[DFT (PBE)] Ti2SSe3, isolated sheet: formation energy = -1.17 eV/atom
[DFT (PBE)] VNbC2 [P4/mmm]: formation energy = -0.49 eV/atom
[DFT (PBEsol)] RuNi2Si6 [P-3m1]: formation energy = -0.43 eV/atom
[SevenNet-l3i5 (machine-learned potential)] MoReS2Se2 [P3m1] (remark: doubtful: it includes the strain energy of another functional's geometry): formation energy = -0.47 eV/atom
[DFT (PBEsol)] ZrV4N5 [Immm]: formation energy = -1.28 eV/atom
[DFT-LDA] Ga2PN [Ima2], C2 atomic arrangement: formation energy = -0.41 eV/atom
[PET-OMat-S (machine-learned potential)] GeSi4C5 [R3m]: formation energy = -0.13 eV/atom
[DFT (PBEsol)] TaW2N3 [R32]: formation energy = -0.64 eV/atom
[RPBE] CoRuSn4 [P4/mmm]: formation energy = 0.08 eV/atom
[revTPSS] Hg4Te3Se [P-43m]: formation energy = -0.11 eV/atom
[DFT (PBEsol)] BaCuO2 (barium cuprate) [Cmcm]: formation energy = -1.75 eV/atom
[DFT (PBE)] Ga5NP4 [R3m]: formation energy = -0.29 eV/atom